compound  symmetry  system  theory  remark  result
La2AuGa7  P-4m2  neutral La interstitial, 30-atom cell  GGA-PBEsol  -  DOS near E<sub>F</sub> (about ±0.4 eV) 0.381 states/eV per atom
Ta<sub>2</sub>La<sub>3</sub>N<sub>6</sub>  I4/mmm, #139  -  BEEF-vdW  -  DOS near E<sub>F</sub> (about ±0.4 eV) 0.225 states/eV per atom
AgAl6  R-3m  -  r²SCAN  -  DOS near E<sub>F</sub> (about ±0.4 eV) 0.311 states/eV per atom
CuO  P4<sub>2</sub>/mmc, #131  substitutional germanium impurity at the oxygen site, 5% Ge  r²SCAN  -  DOS near E<sub>F</sub> (about ±0.4 eV) 0.501 states/eV per atom
Al<sub>3</sub>CuMg<sub>3</sub>Ge<sub>2</sub>  P31m, #157  substitutional antimony impurity at the germanium site, 1 in 6  LDA  -  DOS near E<sub>F</sub> (about ±0.4 eV) 0.279 states/eV per atom
Co<sub>2</sub>TiB<sub>4</sub>  Immm, #71  neutral boron vacancy (3-fold site), 35-atom cell  r²SCAN  -  DOS near E<sub>F</sub> (about ±0.4 eV) 0.499 states/eV per atom
AuFe<sub>2</sub>Hf<sub>5</sub>  I4/mcm, #140  substitutional zirconium impurity at the hafnium site (14-fold site), 1 in 20  GGA-PBEsol  -  DOS near E<sub>F</sub> (about ±0.4 eV) 0.908 states/eV per atom
InCa<sub>5</sub>Si<sub>2</sub>  Fmmm, #69  neutral silicon self-interstitial, 32-atom cell  HISS  -  DOS near E<sub>F</sub> (about ±0.4 eV) 0.392 states/eV per atom
BiPd<sub>9</sub>Hf<sub>2</sub>  P4/mmm, #123  neutral palladium vacancy (site 4 of 4), 24-atom cell  r²SCAN+SOC  -  DOS near E<sub>F</sub> (about ±0.4 eV) 0.314 states/eV per atom
AuYSi  Pnma, #62  -  HSE  -  DOS near E<sub>F</sub> (about ±0.4 eV) 0.254 states/eV per atom
Pd<sub>8</sub>Pt<sub>4</sub>Ba  C2/m, #12  neutral platinum self-interstitial, 26-atom cell  r²SCAN+D3(BJ)-ATM  -  DOS near E<sub>F</sub> (about ±0.4 eV) 1.051 states/eV per atom
Nb6AlGa  Pm-3  -  MS0  -  DOS near E<sub>F</sub> (about ±0.4 eV) 1.170 states/eV per atom; ΔH<sub>mix</sub> relative to Nb<sub>3</sub>Al (Pm-3n) and Nb<sub>3</sub>Ga (Pm-3n) -2.490 meV atom⁻¹
In<sub>3</sub>Pd<sub>12</sub>Sb  P4/mmm, #123  neutral palladium vacancy (site 5 of 5), 32-atom cell  HSE  -  DOS near E<sub>F</sub> (about ±0.4 eV) 0.380 states/eV per atom
MAX-phase GaMo<sub>2</sub>C  -  substitutional tin impurity at the molybdenum site, 1 in 16  r²SCAN  -  DOS near E<sub>F</sub> (about ±0.4 eV) 0.572 states/eV per atom
Au<sub>2</sub>MgSrGe<sub>2</sub>  C2/m, #12  substitutional lithium impurity at the gold site, 1 in 8  LDA  doubtful  DOS near E<sub>F</sub> (about ±0.4 eV) 0.401 states/eV per atom
ZrTi2TaGe2  P4mm  neutral Ta vacancy, 24-atom cell  HSE  -  DOS near E<sub>F</sub> (about ±0.4 eV) 0.591 states/eV per atom